[mBJ] wurtzite cadmium(II) selenide (space group P63mc, no. 186), under uniaxial strain of +1.2% in the [1-100] direction: hole mass (harmonic mean over directions) = 0.511 m_e; vs lab value: unstrained CdSe (P63mc): hole mass 0.6 m_e
[rev-vdW-DF2] Hf3PtSe8 (space group P1, no. 1), atomic ordering with P1 symmetry (remark: doubtful: the gap is so narrow that the bands may be inverted): hole mass (harmonic mean over directions) = 0.416 m_e
[LDA] C18H12Cl4 (space group P-1, no. 2) (remark: doubtful): hole mass (harmonic mean over directions) = 0.751 m_e
[TPSS] ordered MgSn0.5Si0.5N2 (space group I-42m, no. 121), at p = 3 GPa: hole mass (harmonic mean over directions) = 1.350 m_e
[mBJ] InBiSb2O8 (space group I-4, no. 82): hole mass (harmonic mean over directions) = 2.052 m_e
[GGA-PBEsol] Ga2S3 (space group I41md), +1% uniaxial strain along [001]: hole mass (harmonic mean over directions) = 0.600 m_e, energy relative to the unstrained cell = 0.226 meV/atom, uniaxial stress, positive in tension = 0.496 GPa
[WC] ZnHF (space group Pmn21, no. 31): hole mass (harmonic mean over directions) = 0.536 m_e, median energy of the optical transitions = 5.540 eV
[MS2] Pb3SnTe4 (space group C2/m), +1% biaxial strain in the (001) plane (remark: doubtful): hole mass (harmonic mean over directions) = 0.095 m_e
[r²SCAN] Rb3AlF6 (space group I4/mmm, no. 139), lattice parameters set to Cs3AlF6 values (remark: doubtful): hole mass (harmonic mean over directions) = 7.055 m_e
[r²SCAN+D3(BJ)] C5H4N2O3Se2 (space group P-1, no. 2), lattice parameters set to C5H4N2O3S2 values: hole mass (harmonic mean over directions) = 2.031 m_e
[SG4] H8TiAs2F6 (space group P-3m1, no. 164) (remark: doubtful): hole mass (harmonic mean over directions) = 9.282 m_e
[vdW-DF] C4H12Cl2CoN20 (space group P4nc), at 8 GPa (remark: doubtful): hole mass (harmonic mean over directions) = 1.166 m_e
[r²SCAN] BeZnSi2As4 (space group P1, no. 1): hole mass (harmonic mean over directions) = 0.244 m_e, energy relative to the I-4 order = -0.945 meV/atom
[LDA] InB2N3 (space group P63/m), at 3 GPa: hole mass (harmonic mean over directions) = 1.547 m_e
[TASK] CaAl2S4 (calcium thioaluminate) (space group I422, no. 97), under uniaxial strain of -1.6% in the [100] direction (remark: doubtful): hole mass (harmonic mean over directions) = 1.114 m_e
[GGA-PBEsol] Cd2Mg8Se3STe6 (space group Pm): hole mass (harmonic mean over directions) = 0.339 m_e
[WC] Mg4HgS2Te3 (space group Cm): hole mass (harmonic mean over directions) = 0.600 m_e
[r²SCAN+D3(BJ)-ATM] C17H22B10 (space group P-1, no. 2) (remark: doubtful): hole mass (harmonic mean over directions) = 5.871 m_e
[GGA-PBEsol] La2YBiO4Te2 (space group Amm2, no. 38) (remark: doubtful): hole mass (harmonic mean over directions) = 0.636 m_e
[r²SCAN] Cs2TiClBr5 (space group I4mm, no. 107) (remark: doubtful): hole mass (harmonic mean over directions) = 1.321 m_e
[r²SCAN] MgGe2Sn2O5 (space group Cm) (remark: doubtful: the cell's symmetry or starting geometry may have kept it from a lower structure): hole mass (harmonic mean over directions) = 1.514 m_e
[LDA] Al3N2As (space group Cmc21), +0.75% biaxial strain in the (001) plane: hole mass (harmonic mean over directions) = 0.959 m_e
[rVV10] C4H3Cl2NS (space group P21/c), at 3 GPa: hole mass (harmonic mean over directions) = 1.874 m_e
[TASK] C5H8NO3PS (space group P21/c, no. 14) (remark: doubtful): hole mass (harmonic mean over directions) = 5.577 m_e
[r²SCAN] spinel cadmium gallium oxide (space group Fd-3m, no. 227), at p = 4 GPa: hole mass (harmonic mean over directions) = 1.466 m_e, shear modulus (Hill average) = 57.52 GPa, Young's modulus (Hill average) = 157.5 GPa, elastic constant C11 = 239.3 GPa, elastic constant C12 = 182.0 GPa
[rev-vdW-DF2] β-tin(II) selenide, under uniaxial strain of +2% in the [001] direction (remark: doubtful: the gap is so narrow that the bands may be inverted): hole mass (harmonic mean over directions) = 0.080 m_e; vs lab value: unstrained SnSe (orthorhombic, Pnma): hole mass 0.15 m_e (density-of-states)
[GGA-PBEsol] Cd7HgS6Se2 (space group P3m1) (remark: doubtful: the gap is so narrow that the bands may be inverted): hole mass (harmonic mean over directions) = 0.161 m_e
[TM] RbMgCuTe2 (space group I-4m2, no. 119) (remark: doubtful): hole mass (harmonic mean over directions) = 0.529 m_e
[r²SCAN+D3(BJ)] skippenite (Bi2Se2Te) (space group R-3m), +4.5% biaxial strain in the (11-20) plane, other dimensions held: hole mass (harmonic mean over directions) = 0.524 m_e, energy relative to the unstrained cell = 23.42 meV/atom, mean in-plane stress, positive in tension = 2.313 GPa
[r²SCAN] SbGaBr6 (space group R-3) (remark: doubtful): hole mass (harmonic mean over directions) = 1.208 m_e
[TASK] LiC2N3 (space group Cmcm, no. 63) (remark: doubtful): hole mass (harmonic mean over directions) = 2.525 m_e
[GGA-PBEsol] ordered ZnS0.25Te0.75 (space group P3m1, no. 156): hole mass (harmonic mean over directions) = 0.217 m_e